Calculated properties

* HgSrNa2Sb2 (Pmn2_1): r2SCAN+rVV10 density ρ 5.49 g/cm3, E_hull (compound itself excluded from the hull) 29 meV/atom, cohesive energy of the solid 2.44 eV per atom
* Al2AcSi2 (P-3m1): DFT-PBEsol density ρ 4.99 g/cm3, N(EF) 0.36 per eV per atom
* SnCdCa (P-62m): DFT-r2SCAN theoretical energy gap 0.00 eV
* InLiSiSe4 (P222_1): r2SCAN+rVV10 magnetic moment 0.00 μB/atom
* Sr4SbBr5 (Immm): an independent-particle absorption spectrum (r2SCAN+rVV10, shifted to HSE06's gap) optical birefringence at 589 nm 0.491, real refractive index (589 nm) 2.31, theoretical offset of the absorption edge above Eg 0.02 eV
* Si2P4O3F2 (P2_1): r2SCAN+rVV10 volume per atom 16.9 A^3/atom
* PdRuZr2 (Fm-3m): DFT-r2SCAN magnetic moment 0.00 μB/atom
* Ga4P4Se3S13 (P1): a fit to the RPA's screening (on r2SCAN's bands) screening wavenumber 1.23 Å⁻¹
* Rb2HgSnSe4 (I-42m): r2SCAN, of the electrons alone, at long wavelengths index of refraction 2.326, birefringence Δn 0.449
* InCdRh3Lu (P3m1): DFT-PBE ΔEf -0.57 eV per atom
* AlMgGe (P4/nmm), wavelength: 250, thickness: 10: PBEsol, from the optical spectrum ωp,intra 6.97 eV
* Sn3ZnZr5 (P6_3/mcm): PBEsol, Reuss's bound at 300 K BR (300 K, PBEsol) 114.6 GPa
* NbOClF (C2), gap: HSE06, wavelength: 459, thickness: 500: r2SCAN+rVV10 theoretical Kane parameter Ep for the transition across the lowest direct bandgap 0.01 eV
* HgMoO4 (I41/a): DFT-HSE06 theoretical energy gap 3.03 eV
* SnCaS2 (I4_1/amd): r2SCAN+rVV10 density ρ 3.91 g/cm3, cohesive energy of the solid 4.40 eV per atom
* CsNaH2S2 (I4/m): DFT-r2SCAN magnetic moment 0.00 μB/atom
* Li2(OH)F (I4mm): r2SCAN+rVV10 conduction-band density of states effective mass 0.77 m0, smallest principal value of the conduction-band effective mass tensor 0.78 m0, largest principal value of the conduction-band effective mass tensor 0.79 m0, CB to CB+1 separation ΔE at the CBM k-point 4.66 eV, hole DOS mass 14.87 m0, hole effective mass in the lightest direction 10.31 m0
* Cs3AsO4 (I-43m): DFT-r2SCAN theoretical direct gap Eg^dir 4.08 eV
* Cu3Au-type Ir3Nb: PBEsol, fully quasi-harmonic average linear CTE at 300 K from full quasi-harmonic PBEsol calculations 6.3 ppm/K
* yavapaiite-type BaGeP2O8 (C2/m): DFT-r2SCAN theoretical direct gap Eg^dir 5.42 eV
* MgNH (P4/nmm), temperature: 300, carriers: electrons, doping: 19: strained cells' stresses (r2SCAN+rVV10) longitudinal elastic constant cl (input to AMSET) 72 GPa
* In2MgTe (I4/mmm), wavelength: 633, thickness: 10: PBEsol, from the optical spectrum ωp,intra 6.17 eV
* CaS2C2N2 (Pm): DFT-r2SCAN ΔEf -0.48 eV per atom
* Hg3Li2Na3 (P6_3/mcm): r2SCAN, for the best-conducting or the mean polarisation lowest plasmon energy for the most conductive or the average polarisation 7.09 eV